Simulation summary

r2SCAN+rVV10 run on Y-doped layered hexagonal AlN (16.7% of cation sites, layers held flat), film constrained in plane to the (0001) net of the wurtzite phase, equibiaxial strain -1%, alloy modeled by one Al₄₀Y₈N₄₈ SQS finished: CN_eff(Al) = 3.3, mean bond length of aluminum atoms = 1.817 angstrom, CN_eff(Y) = 4.3, mean bond length of yttrium atoms = 2.161 angstrom, CN_eff(N) = 3.0, mean bond length of nitrogen atoms = 1.830 angstrom
PBE0-D3(BJ) run on the gas-phase reaction MgCp2(thf) → MgCp2 + THF, thf: tetrahydrofuran (remark: not checked against measurements) finished: bond dissociation energy at 298 K (as an enthalpy) = 26.8 kJ/mol, reaction entropy at 298 K and 1 bar = 151 J/(mol K)
ωB97M-V/SMD//B3LYP-D4 run on first transition state in the aqueous cleavage of the Si-C bond of SiF3-CH2CH2SiH3 (a cluster model of SiC or SiCO) by water, 3 further explicit waters, in pure water, associative path; at this point: Si-O forms and 2 H transfers finished: WBI of the Si–C bond to the leaving group = 0.74, partial charge on the central Si from IAO population analysis = 1.92 e, net atomic charge of the leaving C from IAO population analysis = -0.73 e, forming-bond Si–O Wiberg index = 0.51
r2SCAN on r2SCAN+rVV10 geometries run on methyl-terminated OSG (SiCOH) with Me/Si = 1.0 (Si₂₂C₂₂O₃₃H₆₆ cell), reaction Si-O + HCl → Si-Cl + H-O of one molecule with one Si-O bond, scission of a representative 1.63 Å bond, with 3 O and 1 C around the attacked silicon and 2 Si subtending 133° at the leaving oxygen (remark: the same calculation in r2SCAN+rVV10 missed its lab check on reaction energies; the glass is a bond-switching model) finished: energy of reaction from the separated gas molecule and glass, negative when energetically favored = 0.56 eV
r2SCAN+rVV10 run on tetragonal (P42/nmc) Hf0.5Zr0.5O2 with Ce on 25% of the cation sites, stress-free, one quasi-random Hf12Zr12Ce8O64 cell (remark: not checked against measurements; the tetragonal cell is distorted, and is tetragonal only on average) finished: BH = 119 GPa, Hill-averaged shear modulus = 46 GPa
HSE06-D3//r2SCAN+rVV10 run on bis(N,N'-diisopropylacetamidinato)cobalt adsorbed on hydroxylated α-Al2O3(0001), with 15.3 bridging OH per nm², coverage 0.73 per nm², intact (remark: not checked against measurements) finished: E_slab+ads − E_slab − E_ads,free = -1.35 eV
HSE06 run on beta-trisilicon tetranitride, Auᵢ, charge 0, spin 1/2, about C3h symmetry, nucleus: Au with 9 N at 2.54 to 2.88 Å and 3 Si at 2.70 Å, part of the defect and with the most spin (remark: transition-metal guests' couplings missed their lab check) finished: principal component of the ¹⁹⁷Au HFC tensor with the smallest absolute value = 2561 MHz, middle-magnitude ¹⁹⁷Au hyperfine A-tensor eigenvalue = 2561 MHz, principal component of the ¹⁹⁷Au HFC tensor with the largest absolute value = 2564 MHz, core-polarization part of the isotropic ¹⁹⁷Au hyperfine coupling = 13.2 MHz
HSE06 on r2SCAN geometries run on amorphous oxide with a metal composition of In:Ga:Zn = 2:1:3, O atom (bonded to 3 In and 1 Zn; to 2 In and 2 Zn without the defect; 3.05 Å from the defect) at interstitial H (charge +1; as a hydroxyl; nearest metals Zn at 2.5 Å, In at 2.7 Å, In at 2.7 Å, In at 2.7 Å and Zn at 2.9 Å) (remark: such values missed their lab check; a learned potential made the glass; includes a lasting rearrangement of the glass) finished: C_Q(¹⁷O) = 2.12 MHz
r2SCAN run on amorphous In-Ga-O with In:Ga = 1:2, In atom (bonded to 5 O; 3.48 Å from the defect) at an O vacancy holding one H (charge +1; as H on metal; the missing O was bonded to 2 In and 2 Ga; nearest metals Ga at 1.8 Å, Ga at 2.2 Å, In at 2.3 Å, In at 2.7 Å and Ga at 3.5 Å) (remark: such values missed their lab check, which had only other elements; a learned potential made the glass; includes a lasting rearrangement of the glass) finished: QCC C_Q for In-115 = 388 MHz, electric-field-gradient (EFG) asymmetry η = 0.45
rev-vdW-DF2 run on sublimation 1/2 Al2(tBu)4(CH5N2)2(s) → AlC9H23N2(g) (CH5N2 has SMILES C[N-]N), disordered molecular crystal modeled as ordered, space group P21/c, 2 formula units in the primitive cell (remark: this method missed its lab check on differences between like compounds; this functional's sublimation energies depend on the pseudopotentials) finished: electronic sublimation energy (no vibrational corrections) = 164.8 kJ/mol, estimated sublimation enthalpy ΔH_sub at 298 K (static ΔE_sub − 2RT) = 159.9 kJ/mol
r2SCAN+rVV10 run on pristine Al(111) surface, reaction Ru(dmbd)(CO)3 → Ru(dmbd)(CO)2* + CO* (dissociative adsorption; dmbd = 2,3-dimethylbutadiene), 1.10 nm² supercell finished: change in activation energy on including ZPE, with the adsorbed state as the initial state = -0.05 eV, zero-point correction to ETS, with the separated reactants as the zero of energy = -0.05 eV, zero-point energy correction to the adsorption energy before reaction = -0.01 eV, ΔE_ZPE of the product state, referenced to the separated reactants = -0.07 eV
r2SCAN+rVV10 run on free-standing (100) slab of polar orthorhombic (Pca21) HfO₂ with 8 cation layers, polar axis along c, in-plane lattice parameters relaxed, areas refer to the as-cut cell, clean surfaces (remark: not checked against measurements; the k-mesh can miss a band edge) finished: energy from the valence band maximum to the vacuum level (average of both surfaces) = 8.05 eV, mean of the top- and bottom-surface EAs = 3.43 eV, calculated VBM–CBM gap (counting any surface states) = 4.62 eV
r2SCAN+rVV10 run on hydrogenated amorphous silicon nitride (SiN:H) with 20% H (modelled as Si44N62H26), reaction Si-N + H2 → Si-H + H-N of one molecule with one Si-N bond, at one 1.71 Å bond picked as typical, with the attacked Si bonded to 4 N, and the leaving N to 3 Si at angles of 117° and 126° to the bond, with the molecule beside it, before it reacts (remark: the glass is a bond-switching model) finished: attacked-Si Bader charge = 3.10 e, q_Bader(leaving N) = -2.33 e, QTAIM charge of the molecule's attacking H atom = -0.04 e, transferred-H Bader charge = 0.01 e
HSE06 run on C-type yttrium sesquioxide, N_O, charge 0, spin 1/2, about C1 symmetry, nucleus: O with 4 Y at 2.26 to 2.32 Å, 2.94 Å from the atom with the most spin finished: isotropic part of the ¹⁷O hyperfine tensor = -3.83 MHz, electron–nuclear dipolar coupling constant T for ¹⁷O (A∥ = A_iso + 2T) = -3.34 MHz, ¹⁷O nuclear quadrupole coupling e²Qq/h = -0.88 MHz, EFG asymmetry (Vxx − Vyy)/Vzz = 0.56, net spin within the atom's Voronoi cell = 0.019 electrons, spin-up minus spin-down s occupation in the atom's PAW sphere = 0.001 electrons
HSE06 ΔSCF on r2SCAN geometries run on amorphous oxide with a metal composition of In:Ga:Zn = 3:1:2, O atom (of those within 4 Å) whose 1s level changes most at an O vacancy holding one H (charge -1; with two electrons trapped on metals) (remark: not checked against measurements; a learned potential made the glass; without the cell's charged background, about 0.2 eV higher per unit of positive charge; most sites may ionize in a larger cell; some sites include a lasting rearrangement of the glass; most sites are probably less stable than at charge +1) finished: average O 1s binding energy shift of 10 sites with respect to the O average in the defect-free film = -0.44 eV, O 1s core-level binding energy shift relative to the O average in the defect-free film (minimum over 10 sites) = -0.93 eV, O 1s BE shift vs. the defect-free film's O mean (highest of 10 sites) = 0.71 eV
ωB97M-V//r2SCAN+rVV10 run on hydroxylated monoclinic ZrO₂ (1̄11) surface with a bridging OH density of 4.5 nm⁻², reaction O-H* + MoO2Cl2 → O-MoO2Cl* + HCl at a full inhibitor layer of trimethoxy(propyl)silane (bound by Si(nPr)(OMe)3 + H* → SiC5H13O2* + CH4O; 2.3 per nm²), less one molecule per cell,, surface cell area 1.33 nm² (remark: not checked against measurements; an unconfirmed saddle) finished: transition-state energy relative to the separated reactants = -1.92 eV, energy barrier with respect to the adsorbed state = 0.73 eV, increase in TS energy caused by the inhibitor, relative to the uninhibited surface, each at its best site = 0.22 eV
LAK on r2SCAN geometries run on a-InGaZnO₄ model prepared by cooling at 270 K/ps, O atom (bonded to 2 Ga and 1 Zn; 3.68 Å from the defect) at an O vacancy (charge +2; the missing O was bonded to 2 Ga and 1 Zn; nearest metals Ga at 2.1 Å, Ga at 2.7 Å, Zn at 2.7 Å, Ga at 3.4 Å and Zn at 3.9 Å) (remark: such values missed their lab check; a learned potential made the glass) finished: C_Q(¹⁷O) = 4.08 MHz
RPBE on rescaled r2SCAN geometries run on titanium(III) nitride (TiN) in No. 225, oxygen trapped by the titanium vacancy (remark: not checked against measurements) finished: log₁₀(N_vac/N_host) for a trapped O fraction of 0.5 at T = 100 °C = -11.4, log₁₀(N_vac/N_host) for a trapped O fraction of 0.5 at T = 400 °C = -6.8, log₁₀(N_vac/N_host) for a trapped O fraction of 0.5 at T = 800 °C = -4.7
PBEsol ΔSCF on HSE06 geometries run on a-Al₂O₃/(2̄01) β-Ga₂O₃ heterostructure, O atom (bonded to 3 Al at 1.74 to 1.93 Å; 2.8 Å from the defect's centre; 3.5 Å into the amorphous Al2O3 from the interface) at an O vacancy (charge 0; 5.4 Å into the amorphous Al2O3 from the interface) in a stack (remark: atoms' shifts narrowly missed their lab check; one small model of the interface; the glass has partly ordered; includes this model's interface dipole) finished: core-level O 1s binding-energy shift (relative to the mean line inside the β-Ga2O3 without the defect) = -0.27 eV, initial-state part of the O 1s shift (relative to the mean line inside the β-Ga2O3 without the defect) = -1.14 eV, final-state (screening) part of the O 1s shift (relative to the mean line inside the β-Ga2O3 without the defect) = 0.87 eV
optB88-vdW//rev-vdW-DF2 run on the reaction CHOH* → COH* + H* on Si-terminated tetragonal WSi2(112) (remark: the same calculation in rev-vdW-DF2 missed its lab check; the surface itself rearranges) finished: activation energy from the adsorbed reactant = 1.13 eV
r2SCAN+rVV10 run on Si(001)-(2×1):H surface, apart from the reacting sites, reaction SiH2CH3* + H* → SiH2* + CH4(g) (elimination from an adsorbed fragment; the group's CH3 leaves with the other site's H) at the two atoms of one dimer (Ge-SiH2CH3 and Ge-H), 2.36 nm² supercell (remark: not checked against measurements; the path's product lies well above the lowest) finished: backward barrier from the adsorbed products = 0.83 eV
ωB97M-V/SMD//B3LYP-D4 with no outer waters and a literature proton hydration energy run on aqueous-phase deprotonation step [As(OH)₃] → [AsO(OH)₂]⁻ + H⁺ (remark: this method missed its lab check; the method's mean absolute error on like measurements is 4.1 log units) finished: acid ionization constant (pK_a) at 25 °C = 13.3, standard Gibbs free energy of reaction at 25 °C = 75.8 kJ/mol
r2SCAN with HSE06 band edges run on zinc-blende GaP in F-43m, Hf on Ga's site, in the growth that favours it most, with chemical potentials relative to the elements of -1.82 eV for Hf and 0 eV for Ga (remark: the defect may not keep this charge in a larger cell; not checked against measurements) finished: formation energy in the -2 charge state with the Fermi level at the valence band maximum = 7.77 eV
RPBE//rev-vdW-DF2 run on CH₃C(CH)OH(ads) → CH₂C(CH)OH(ads) + H(ads) on the Cu(111) surface (remark: not checked against measurements) finished: reaction energy for separately adsorbed reactants and products = 1.00 eV
B2GP-PLYP-D3(BJ)//ωB97X-D3(BJ) run on dissociation of CrBr₂ into CrBr and Br in the gas phase (remark: not checked against measurements) finished: dissociation energy at 0 K = 3.11 eV
ωB97M-V//ωB97X-D3(BJ) run on gas-phase dissociation AlMeCl2⁻ → AlMeCl⁻ + Cl (remark: not checked against measurements) finished: fragmentation energy at 0 K = 4.28 eV
HSE06 run on threefold-coordinated Ge with two Si and one Ge neighbours and an unpaired dangling bond, near SiO₂ on relaxed Si₀.₂₅Ge₀.₇₅(001), 1.4 Å into the Si0.25Ge0.75 from interface 1, total charge +1, reaction: Ge-H + H on an anion → bare Ge + H2 (remark: one path at one site in one model; this method missed its lab check) finished: Ea,rev = 0.42 eV
CCSD(T)//ωB97X-D3(BJ) run on homolytic cleavage of the Hf–Cl bond in gaseous HfCl (remark: not checked against measurements; an atom's spin-orbit lowering may be too small) finished: dissociation energy at 0 K = 5.11 eV
rev-vdW-DF2 run on loss of one O atom from adsorbed RuO₃ to the Ru(0001) surface, leaving RuO₂* and O*, at a carbon precoverage of 3.9 atoms per nm², supercell area of 1.02 nm² (remark: this method missed its lab check on clean surfaces' barriers; the search may have missed a lower arrangement of the layer) finished: ETS(covered) − ETS(clean), both relative to the gas phase = 0.79 eV
r2SCAN run on amorphous In-Ga-Zn oxide (In:Ga:Zn = 1:1:2), O atom (bonded to 1 Ga and 3 Zn at 1.83 to 2.00 Å), defect-free, quenched sample 3 (remark: such values missed their lab check; a learned potential made the glass) finished: C_Q(¹⁷O) = 3.28 MHz, electric-field-gradient (EFG) asymmetry η = 0.54
r2SCAN run on amorphous oxide with a metal composition of In:Ga:Zn = 2:1:2, Ga atom (bonded to 5 O; 3.44 Å from the defect) at interstitial H (charge -1; as H on metal; nearest metals Zn at 1.6 Å, Zn at 1.7 Å, Ga at 2.8 Å, Zn at 3.3 Å and Ga at 3.3 Å) (remark: such values missed their lab check; a learned potential made the glass; usually not the lowest form at this charge) finished: ⁷¹Ga C_Q = -15.6 MHz, electric-field-gradient (EFG) asymmetry η = 0.40
optB88-vdW//rev-vdW-DF2 run on cyclo[CCH₂CH(O)CHCHCH](ads) + O(ads) → cyclo[CCHCH(O)CHCHCH](ads) + OH(ads) on Mo(110) (remark: not checked against measurements) finished: reaction energy for separately adsorbed reactants and products = 0.88 eV